Simulation summary

Mo(111) surface under thermal ALD of Mo with Mo(CO)6, O3 and H2 supplied in turn, doses: 10 Pa for 2 s then 100 Pa for 10 s then 100 Pa for 10 s, with 5 s purges / a mean-field microkinetic model on RPBE//rev-vdW-DF2 (worse than guessing on published processes) (remark: this model missed its lab check; the model has no sink for the precursor's carbon, so any that stays limits growth; saturation is unsure, as dense layers rebuild the surface; unlimited, CVD-like growth from an endless supply of gas, with solid Mo2C favoured; the outcome rests on a by-product's vapour pressure, which is very unsure) / net Mo growth per cycle (300 °C) 6400 atoms/nm²
thermal atomic layer deposition of Mo5Si3 from Mo(CO)6 followed by Si3H8 on the Si-terminated Mo5Si3(110) surface, doses: 10 Pa for 2 s then 100 Pa for 10 s, with 5 s purges / a mean-field microkinetic model on optB88-vdW//rev-vdW-DF2 (worse than guessing on published processes) (remark: this model missed its lab check; growth from the precursor alone may be false; the model has no sink for the precursor's carbon, so any that stays limits growth; unlimited, CVD-like growth from an endless supply of gas, off the film's composition, with solid SiC favoured) / net Mo growth per cycle (300 °C) 0.45 atoms/nm² / net Si growth per cycle (300 °C) 0.89 atoms/nm²